Simulation summary

Compound	Case	Method	Remark	Result
HF₂⁻-induced Ge–Ge cleavage of GeH₂(GeH₃)-GeH₃ in water (cluster model for Ge)	1 extra explicit H2O, 1 M etchant, direct path, no adduct	ωB97M-V/SMD//B3LYP-D4	this method missed its lab check; a lower path may exist; with so few waters the barrier may be far off; ωB97M-V's barriers for Ge and SiGe are far above those from measured etch rates	Gibbs energy barrier at 25 °C (largest rise from the reactants or any minimum reached first) 141.0 kJ/mol; log10 of the Eyring rate per bond in s⁻¹ (25 °C, 1 mol/L of etchant) -11.9; log10 of the second-order Eyring rate constant per bond in L mol⁻¹ s⁻¹ (25 °C, dilute limit) -11.9
Si-Si back-bond oxidation of corner SiH-Si on an H-saturated Si10 cluster mimicking a (111) silicon face, by H₂O₂ and HF in water	one-step oxidation mechanism, with 3 additional explicit waters, etchant as a preformed complex at 1 M	LC-ωPBE-D3(BJ)/SMD//B3LYP-D4	this method missed its lab check	Gibbs energy barrier at 25 °C (largest rise from the reactants or any minimum reached first) 156.7 kJ/mol; log10 of the Eyring rate per bond in s⁻¹ (25 °C, 1 mol/L of preassociated etchant) -14.7